Simulation summary

## gas-phase reaction WO3 → WO2 + O
a collision-limit estimate on ωB97M(2)//PBE0-D3(BJ) with Lindemann falloff results
remark: not checked against measurements; the products need a change of spin
log10 of an upper bound on the rate constant in s⁻¹ (300 °C, in 100 Pa of N2): -40.3

## gas-phase reaction CH3CH(OH)CH2NCH2 → CH3CHOH + CH2NCH2
a collision-limit estimate on CCSD(T)//PBE0-D3(BJ) with Lindemann falloff results
remark: not checked against measurements
log10 of an upper bound on the rate constant in s⁻¹ (300 °C, in 100 Pa of N2): -9.0

## the gas-phase reaction CH3C(CH2)CCH → CH2C(CH2)CCH + H
a collision-limit estimate on ωB97M-V//PBE0-D3(BJ) with Lindemann falloff results
remark: not checked against measurements
log10 of an upper bound on the rate constant in s⁻¹ (300 °C, in 100 Pa of N2): -17.6

## gas-phase reaction NiO → Ni + O
a collision-limit estimate on ωB97M-V//PBE0-D3(BJ) with Lindemann falloff results
remark: not checked against measurements; unsure, as CCSD(T) disagrees; a ground state's spin is unsure
log10 of an upper bound on the rate constant in s⁻¹ (300 °C, in 100 Pa of N2): -23.4

## gas-phase reaction cyclo[C(CH2CH3)CH2CH2CH2CH2CH] → cyclo[C(CH2CH3)CH2CH2CH2CHCH] + H
a collision-limit estimate on PBE0-D3(BJ) with Lindemann falloff results
remark: not checked against measurements
log10 of an upper bound on the rate constant in s⁻¹ (300 °C, in 100 Pa of N2): -12.9

## the gas-phase reaction CH3CCN(CH3)CH3 → CH3N(CH3)CCCH2 + H
a collision-limit estimate on PBE0-D3(BJ) with Lindemann falloff results
remark: not checked against measurements
log10 of an upper bound on the rate constant in s⁻¹ (300 °C, in 100 Pa of N2): -14.5

## gas-phase reaction AlH2(Me-amd) → AlH2(CH3) + CH3NCNCH3, Me-amd: N,N'-dimethylacetamidinate
transition-state theory on ωB97M(2)//PBE0-D3(BJ) with Lindemann falloff results
remark: the same calculation in ωB97M-V missed its lab check on main-group rates; the saddle lies below the separated products; a bond opens before this saddle, over an unknown barrier
log10 of an upper bound on the rate constant in s⁻¹ (300 °C, in 100 Pa of N2): -10.0

## gas-phase reaction Si2H6 → SiH4 + SiH2
transition-state theory on r2SCAN-D4//ωB97M-V with Lindemann falloff results
remark: the same calculation in ωB97M-V missed its lab check on main-group rates; the saddle lies below the separated products
log10 of an upper bound on the rate constant in s⁻¹ (300 °C, in 100 Pa of N2): -6.1

## gas-phase reaction WOBr2 → WOBr + Br
a collision-limit estimate on CCSD(T)//PBE0-D3(BJ) with Lindemann falloff results
remark: not checked against measurements; a ground state's spin is unsure
log10 of an upper bound on the rate constant in s⁻¹ (300 °C, in 100 Pa of N2): -21.5

## gas-phase reaction PtF3 → PtF2 + F
a collision-limit estimate on ωB97M-V//PBE0-D3(BJ) with Lindemann falloff results
remark: not checked against measurements; spin-orbit coupling is treated only roughly
log10 of an upper bound on the rate constant in s⁻¹ (300 °C, in 100 Pa of N2): -7.9

## gas-phase reaction Rh(EtCp)(CO)2 → Rh(CO)2 + EtCp
a collision-limit estimate on ωB97M(2)//PBE0-D3(BJ) with Lindemann falloff results
remark: not checked against measurements; far from the other functionals
log10 of an upper bound on the rate constant in s⁻¹ (300 °C, in 100 Pa of N2): -16.7

## gas-phase reaction BH2N(C(CH3)(NCH3))(CH3) → CH3NC(CH3)NCH2 + BH3
transition-state theory on CCSD(T)//PBE0-D3(BJ) with Lindemann falloff results
remark: the same calculation in ωB97M-V missed its lab check on main-group rates; the saddle lies below the separated products
log10 of an upper bound on the rate constant in s⁻¹ (300 °C, in 100 Pa of N2): -5.2

## gas-phase reaction PtO → Pt + O
a collision-limit estimate on ωB97M(2)//PBE0-D3(BJ) with Lindemann falloff results
remark: not checked against measurements; spin-orbit coupling is treated only roughly; a ground state's spin is unsure
log10 of an upper bound on the rate constant in s⁻¹ (300 °C, in 100 Pa of N2): -25.6

## gas-phase reaction Hf(N(CH3)2)4 → Hf(N(CH3)2)3(CH3N) + CH3
a collision-limit estimate on PBE0-D3(BJ) with Lindemann falloff results
remark: not checked against measurements
log10 of an upper bound on the rate constant in s⁻¹ (300 °C, in 100 Pa of N2): -11.1

## gas-phase reaction CH3NCNCH3 → CH3NC + CH3N
a collision-limit estimate on ωB97M(2)//PBE0-D3(BJ) with Lindemann falloff results
remark: not checked against measurements; the products need a change of spin
log10 of an upper bound on the rate constant in s⁻¹ (300 °C, in 100 Pa of N2): -11.7

## the gas-phase reaction SiCl3OCH(CH2N(CH3)2)(CH3) → SiCl3OCH(CH2NCH3)(CH3) + CH3
a collision-limit estimate on ωB97M-V//PBE0-D3(BJ) with Lindemann falloff results
remark: not checked against measurements
log10 of an upper bound on the rate constant in s⁻¹ (300 °C, in 100 Pa of N2): -10.4

## the gas-phase reaction Rh(EtCp)(cod) → Rh(EtCp) + cod, cod: 1,5-cyclooctadiene
a collision-limit estimate on r2SCAN-D4//PBE0-D3(BJ) with Lindemann falloff results
remark: not checked against measurements; the products need a change of spin
log10 of an upper bound on the rate constant in s⁻¹ (300 °C, in 100 Pa of N2): -13.2

## the gas-phase reaction tmeda → CH3N(CH3)CH2CH2 + N(CH3)2, tmeda: tetramethylethylenediamine
a collision-limit estimate on ωB97M-V//PBE0-D3(BJ) with Lindemann falloff results
remark: not checked against measurements
log10 of an upper bound on the rate constant in s⁻¹ (300 °C, in 100 Pa of N2): -7.9

## the gas-phase reaction Al(CH3O)I2 → AlI2 + CH3O
a collision-limit estimate on ωB97M-V//PBE0-D3(BJ) with Lindemann falloff results
remark: not checked against measurements
log10 of an upper bound on the rate constant in s⁻¹ (300 °C, in 100 Pa of N2): -22.9

## the gas-phase reaction C6H6 → cyclo[CCHCHCHCHCH] + H
a collision-limit estimate on ωB97M-V//PBE0-D3(BJ) with Lindemann falloff results
remark: not checked against measurements
log10 of an upper bound on the rate constant in s⁻¹ (300 °C, in 100 Pa of N2): -25.5

## gas-phase reaction Rh(EtCp)(chd) → Rh(chd) + EtCp, chd: 1,3-cyclohexadiene
a collision-limit estimate on CCSD(T)//PBE0-D3(BJ) with Lindemann falloff results
remark: not checked against measurements; a structure keeps a stray imaginary mode
log10 of an upper bound on the rate constant in s⁻¹ (300 °C, in 100 Pa of N2): -21.7

## gas-phase reaction Ti(N(CH3)2)2Cl2 → Ti(N(CH3)2)2Cl + Cl
a collision-limit estimate on PBE0-D3(BJ) with Lindemann falloff results
remark: not checked against measurements
log10 of an upper bound on the rate constant in s⁻¹ (300 °C, in 100 Pa of N2): -22.5

## gas-phase reaction WOI2 → WOI + I
a collision-limit estimate on ωB97M(2)//PBE0-D3(BJ) with Lindemann falloff results
remark: not checked against measurements
log10 of an upper bound on the rate constant in s⁻¹ (300 °C, in 100 Pa of N2): -16.5

## gas-phase reaction cyclo[CH(CH2CH3)CH2CH2CH2CH2CH2] → cyclo[CH(CH2)CH2CH2CH2CH2CH2] + CH3
a collision-limit estimate on r2SCAN-D4//PBE0-D3(BJ) with Lindemann falloff results
remark: not checked against measurements
log10 of an upper bound on the rate constant in s⁻¹ (300 °C, in 100 Pa of N2): -11.4

## the gas-phase reaction Al(CH3CH(CH2)CH3)2(iPr-amd) → Al(CH3CH(CH2)CH3)2 + iPr-amd, iPr-amd: N,N'-diisopropylacetamidinate
a collision-limit estimate on ωB97M(2)//PBE0-D3(BJ) with Lindemann falloff results
remark: not checked against measurements
log10 of an upper bound on the rate constant in s⁻¹ (300 °C, in 100 Pa of N2): -25.8

## gas-phase reaction CH3CH(CH3)NCHCHNC(CH2)CH3 → CH3CHNCHCHNC(CH2)CH3 + CH3
a collision-limit estimate on PBE0-D3(BJ) with Lindemann falloff results
remark: not checked against measurements
log10 of an upper bound on the rate constant in s⁻¹ (300 °C, in 100 Pa of N2): -5.9

## gas-phase reaction Al(CH2CHCH2)(CH3)2 → Al(CH2CHCH2)(CH3) + CH3
a collision-limit estimate on ωB97M-V//PBE0-D3(BJ) with Lindemann falloff results
remark: not checked against measurements
log10 of an upper bound on the rate constant in s⁻¹ (300 °C, in 100 Pa of N2): -13.6

## gas-phase reaction Ru(acac)3 → Ru(CH3C(O)CHCO)(acac)2 + CH3, acac: acetylacetonate
a collision-limit estimate on r2SCAN-D4//PBE0-D3(BJ) with Lindemann falloff results
remark: not checked against measurements
log10 of an upper bound on the rate constant in s⁻¹ (300 °C, in 100 Pa of N2): -3.1

## gas-phase reaction MoOCl4 → MoOCl3 + Cl
a collision-limit estimate on ωB97M-V//PBE0-D3(BJ) with Lindemann falloff results
remark: not checked against measurements
log10 of an upper bound on the rate constant in s⁻¹ (300 °C, in 100 Pa of N2): -0.9

## gas-phase reaction Mo(PhMe)2 → Mo(PhMe) + PhMe
a collision-limit estimate on r2SCAN-D4//PBE0-D3(BJ) with Lindemann falloff results
remark: not checked against measurements
log10 of an upper bound on the rate constant in s⁻¹ (300 °C, in 100 Pa of N2): -11.5

## gas-phase reaction Al(C2H5)2(MeCp) → Al(C2H5)2 + MeCp
a collision-limit estimate on ωB97M-V//PBE0-D3(BJ) with Lindemann falloff results
remark: not checked against measurements
log10 of an upper bound on the rate constant in s⁻¹ (300 °C, in 100 Pa of N2): -10.6

## the gas-phase reaction BHCl2 → BCl2 + H
a collision-limit estimate on r2SCAN-D4//PBE0-D3(BJ) with Lindemann falloff results
remark: not checked against measurements
log10 of an upper bound on the rate constant in s⁻¹ (300 °C, in 100 Pa of N2): -25.1